Simulation summary

Compound & Space group & System & Functional & Remark & Result \\
\hline
GaAs & No. 36 & at a (10$\bar{1}$0) biaxial strain of +1% & GGA-PBEsol & - & lattice parameter along the a axis 4.028 Å; b-axis lattice constant 6.870 Å; c 6.640 Å \\
Ge$_4$Si & No. 12 & v$_{\mathrm{Ge}}^{×}$ (site 2 of 4), supercell of 30 atoms, under germanium-rich conditions & GGA-PBEsol & - & E$_{form}$ 2.56 eV \\
LiRh$_2$As(1 1 0) surface & No. 225 & 6.2 Å thick & r²SCAN+rVV10 & doubtful: it includes the strain energy of another functional's geometry & specific surface energy 1.35 J m-2 \\
InBP2 & R3m & - & GGA-PBEsol & - & bulk elastic modulus 86 GPa \\